Computed values

Q: What does DFT-r2SCAN give for Cs3RbTl2F9 (P-3m1)?
A: The absorption cross section per unit volume of a small sphere in water from 400 to 700 nm is 2.4 μm²/μm³ and the absorption cross section per unit volume of a small sphere in water from 700 to 1350 nm is 5.4 μm²/μm³.

Task: estimate the DFT-r2SCAN result for SrNi5As3 (Cmcm).
Answer: absorption cross section per unit volume of a small sphere in water from 400 to 700 nm 25 μm²/μm³ and absorption cross section per unit volume of a small sphere in water from 700 to 1350 nm 5.7 μm²/μm³

Q: What does r2SCAN+rVV10 give for SbAs (antimony arsenide) (R3m)?
A: The absorption cross section per unit volume of a small sphere in water from 400 to 700 nm is 7.2 μm²/μm³ and the absorption cross section per unit volume of a small sphere in water from 700 to 1350 nm is 2.5 μm²/μm³.

Task: estimate the DFT-r2SCAN result for Ca2Ga7Ge (P-4m2).
Answer: absorption cross section per unit volume of a small sphere in water from 400 to 700 nm 9.8 μm²/μm³ and absorption cross section per unit volume of a small sphere in water from 700 to 1350 nm 3.6 μm²/μm³

Task: estimate the DFT-r2SCAN result for Y2NiZn5 (Cmcm).
Answer: absorption cross section per unit volume of a small sphere in water from 400 to 700 nm 23 μm²/μm³ and absorption cross section per unit volume of a small sphere in water from 700 to 1350 nm 3.6 μm²/μm³

Q: What does r2SCAN+rVV10 give for La8P3Te4Se (R-3m)?
A: The absorption cross section per unit volume of a small sphere in water from 400 to 700 nm is 8.4 μm²/μm³ and the absorption cross section per unit volume of a small sphere in water from 700 to 1350 nm is 20 μm²/μm³.

Q: What does DFT-r2SCAN give for La2Ir4CuGe3 (P-4m2)?
A: The absorption cross section per unit volume of a small sphere in water from 400 to 700 nm is 15 μm²/μm³ and the absorption cross section per unit volume of a small sphere in water from 700 to 1350 nm is 4.4 μm²/μm³.

Task: estimate the DFT-r2SCAN result for Dy3Pd2Ga9 (Immm).
Answer: absorption cross section per unit volume of a small sphere in water from 400 to 700 nm 11 μm²/μm³ and absorption cross section per unit volume of a small sphere in water from 700 to 1350 nm 3.5 μm²/μm³